First-principles data

Formula, Space group, Case, measured, Theory, Theoretical bandgap [eV]
silver aluminium sulfide (AgAlS2), Pna21, -1.5% axial strain in the [001] direction, "unstrained AgAlS2 (chalcopyrite, I-42d): band gap 3.13 eV", DFT-HSE06, 3.4